According to LDA, anatase TiO2 with 1 Sc for Ti and 1 F for O in 8 formula units (lowest arrangement found, stress-free, space group Cmm2, the ideal anatase cell's axes a ≤ b) (remark: the same calculation in PBEsol on the r2SCAN+rVV10 structure missed its lab check) has an optical dielectric constant along the a axis of 5.95, a clamped-ion permittivity along the b axis of 6.42 and an optical-frequency dielectric constant for E ∥ c of 5.79.
At the r2SCAN level, a Ta_{Al} center in Al3Sc intermetallic [Pm-3m] shows a Bader charge on Ta of -0.74 e, a local magnetic moment on Ta of 0.0 μB, an Ω_rel of 7.1 Å3, a shortest tantalum-aluminum distance of 2.82 Å and a shortest tantalum-scandium distance of 2.95 Å.
At the PBEsol level, polar orthorhombic (Pca21) ZrO2 with Se on 1.56% of the anion sites (cell and ions relaxed to zero stress, Zr32O63Se cell, single-domain state, 1 along the long axis, 3 along P measured from the fluorite phase) (remark: not checked against measurements) shows a stiffness matrix element C44 of 76 GPa, a stiffness matrix element C55 of 82 GPa and a stiffness matrix element C66 of 115 GPa.
According to r2SCAN, a Si dangling bond (backed by three O) near the interface of SiO2 on Si(001) (model 4) (3.3 Å into the amorphous SiO2 from interface 1, Fermi level at the VBM of Si, against H2 molecules) (remark: one site in one model; not checked against measurements) has a formation energy relative to the H-passivated site (q = 0) of 1.91 eV.
At the r2SCAN + a Boltzmann size-effect model level, the yttrium nickel germanide YNi2Ge2 [I4/mmm] (monocrystalline with (001) top facet, current flow in the plane of that facet and normal to [100], zero surface specularity) (remark: not checked against measurements; its bulk resistivity comes from a calculation that missed its lab check) shows a 295 K resistivity of a square nanowire, 5 nm × 5 nm cross-section of 57.7 micro-ohm cm, a 295 K resistivity of a square nanowire, 10 nm × 10 nm cross-section of 43.5 micro-ohm cm and a 295 K resistivity of a square nanowire, 20 nm × 20 nm cross-section of 36.1 micro-ohm cm.
According to ωB97M-V//r2SCAN+rVV10 with a CCSD(T) cluster correction, the reaction Si3H8(g) + H* → SiH3* + Si2H6(g) (exchange with a surface group; the molecule's Si atom gives one of its own H atoms to the leaving group, and takes the surface's) at a surface Ge atom next to Si on (2×1) phase of H-covered Si(001) (lateral cell area of 2.36 nm²) (remark: not checked against measurements) has a barrier height referenced to the adsorbed state of 1.93 eV, a relative energy of the transition state (zero = separated reactants) of 1.35 eV, an Ea,rev (from adsorbed products) of 2.23 eV and an overall activation energy, largest rise from any state to a later one, with desorption included of 1.93 eV.
According to scalar-relativistic r2SCAN, the As + Hg system (two neutral atoms in free space) (in the lowest electronic state located) has an energy of the second-lowest electron configuration found relative to the lowest at r = 0.35 Å of 0.61 eV, an energy of the second-lowest electron configuration found relative to the lowest at r = 0.45 Å of 0.57 eV, an energy of the second-lowest electron configuration found relative to the lowest at r = 1 Å of 0.17 eV, an energy of the second-lowest electron configuration found relative to the lowest at r = 1.8 Å of 0.97 eV, an energy of the second-lowest electron configuration found relative to the lowest at r = 2 Å of 0.43 eV and an energy of the second-lowest electron configuration found relative to the lowest at r = 2.2 Å of 0.02 eV.
At the PBE0-D3(BJ)//ωB97X-D3(BJ) level, the gas-phase ion-pair formation e⁻ + TaCl3(OMe) → TaCl2(OMe)⁺ + Cl⁻ + e⁻ (remark: not checked against measurements) shows an Eth (thermochemical, 0 K) of 7.64 eV.